## CaB6 (Pm-3m), C substituting for B, 2.08% C
r²SCAN results
lattice constant a: 4.127 Å
mean distance from the doped site to its 5 nearest neighbours: 1.669 Å
change in volume per atom: -0.948 %